Simulation summary

With HSE06 + spin-orbit coupling, we obtain for holes in Ca3AlAs3 (Pnma) a maximum S²σ/τ at 300 K of 3.9 ×10¹⁰ W/(m K² s), a maximum S²σ/τ at 600 K of 9.5 ×10¹⁰ W/(m K² s) and a maximum S²σ/τ at 900 K of 15 ×10¹⁰ W/(m K² s). With r2SCAN, we obtain for Y3Ga5SiO14 (P3) a static dielectric constant ε0 of 24. With r2SCAN, we obtain for LiSr2Fe2N3 (C2/c) a mean on-site interatomic force constant (IFC) for Li of 73 N/m, a mean on-site interatomic force constant (IFC) for Sr of 102 N/m, a mean on-site interatomic force constant (IFC) for Fe of 263 N/m and a mean on-site interatomic force constant (IFC) for N of 182 N/m. With r2SCAN, we obtain for RbCuO2 (Cmcm) an E_f of -1.1 eV atom⁻¹.